Computed values

1. 4H-SiC in P63mc, Cl on C's site next to Si on C's site, 4H polytype, charge +2, spin 1/2, on the hexagonal site of C and the quasi-cubic site of C, about Cs symmetry, nucleus: Si with 4 Si at 2.13 to 2.17 Å, part of the defect, 3.41 Å from the atom with the most spin: PBEsol on HSE06 geometries (remark: the isotropic part lacks core polarization) isotropic HFCC of ²⁹Si 0.91 MHz, b(²⁹Si) (A∥ = a + 2b) -0.16 MHz
2. diamond cubic elemental silicon in Fd-3m, Au-Fe pair (Au_Si–Feᵢ), charge -1, spin 2, about Cs symmetry, nucleus: Si with 4 Si at 2.36 Å, 6.05 Å from the atom with the most spin, mean of 2 alike: DD-PBE0 on HSE06 geometries (remark: the ground state is unsure; the isotropic part lacks core polarization) isotropic HFCC of ²⁹Si -5.43 MHz, b(²⁹Si) (A∥ = a + 2b) -0.60 MHz